Simulation summary

At the GGA-PBEsol level, the point defect Ga_Zn (site 1 of 3) in Ba2MgAg3Zn4 [#21] (1 of 12 replaced) shows a unit cell dimension a of 6.307 Å, a b-axis lattice constant of 6.347 Å, a unit cell dimension c of 11.42 Å, an average bond length at the dopant site (4 nearest neighbors) of 2.655 Å and a change in average atomic volume of 0.084 %. At the r²SCAN level, Zr3Ir2NiZn2Ga [Cm] shows a unit cell dimension a of 7.221 Å, a b-axis lattice constant of 12.55 Å and a unit cell dimension c of 3.277 Å. According to DFT-LDA, Ti2In [#194] has an electronic DOS in a window of about ±0.2 eV centered on the Fermi energy of 1.387 states/eV per atom. According to HSEsol+SOC, Co2NiPtB4 [#8] has an average volume per atom of 8.2 A^3/atom.